First-principles data

Compound & Space group & System & Theory & Remark & Result & expt. \\
\hline
beta-tin & I41/amd & at 1 GPa & GFN1-xTB (tight binding) & without LO-TO splitting & highest zone-center phonon frequency 211 cm-1 & Sn (β-Sn, I41/amd): highest zone-centre phonon 126.6 cm⁻¹ (Γ5 mode, zero-pressure value of fit to pressure data, Raman spectroscopy) \\
Pb2Si & Fm-3m & - & SCAN & - & volume 28.8 Å³/atom & - \\